* KSrBr3 in Cmcm, substitutional selenium on the bromine site (next to 2 K and 2 Sr), 1 in 18: HSE computed width of the largest electronic gap close to EF 2.764 eV, computed electronic gap between occupied and empty levels 1.843 eV, total spin moment per cell 1 μ_B
* Pb2AsI in R3m, substitutional sulfur on the arsenic site, 1 in 7: r²SCAN substitution energy E_sub -0.38 eV